Calculated properties

| Formula | Symmetry | Case | Theory | Result |
|---|---|---|---|---|
| Au2Pd3Ba (10-10) surface | P6/mmm, No. 191 | - | r2SCAN meta-GGA | surface energy 1.12 J/m² |
| Na2ZnSiO4 | Pc | - | r2SCAN meta-GGA | lattice thermal conductivity along the a axis at 300 K from the Boltzmann transport equation with r2SCAN 5.11 W/m-K; lattice contribution to the thermal conductivity along b at 300 K (Boltzmann transport, r2SCAN meta-GGA) 4.21 W/m-K; r2SCAN BTE lattice thermal conductivity along c at 300 K 5.76 W/m-K; phonon mean free path at 50% cumulative lattice thermal conductivity at 300 K (BTE, r2SCAN) 56.6 nm; mean κ_lat at 300 K with no phonon–isotope scattering (r2SCAN phonon BTE) 5.31 W/m-K; relative weight of four-phonon processes in the scattering of heat-conducting phonons at 300 K (r2SCAN Boltzmann transport) 11.0 % |
| MnTi2O10P2 | P2_1/c, No. 14 | - | r2SCAN+U | atomic volume 11.8 A^3/atom |
| Ce5Sb4As | I4/mmm, No. 139 | - | r2SCAN+rVV10 | net magnetization 0.00 μB/atom |
| GaNiLu | Pnma, No. 62 | - | r2SCAN+rVV10 | net magnetization 0.00 μB/atom |
| Cd2Pt3 | I4/mmm, No. 139 | - | r2SCAN meta-GGA | rms electron velocity at the Fermi level 8.24 10⁵ m/s; plasma frequency for light polarized along a 7.02 eV; b-axis plasma frequency 7.02 eV; ωp,c 4.93 eV |
| Zn2CdS3 | Imm2, No. 44 | temperature: 300 | r2SCAN meta-GGA | r2SCAN BTE lattice thermal conductivity along c at 300 K 13.35 W/m-K |
| Sr4CoSbO8 | Cmmm | - | r2SCAN+rVV10 | nuclear quadrupole coupling constant (NQCC) of ¹²¹Sb 0.38 mm/s |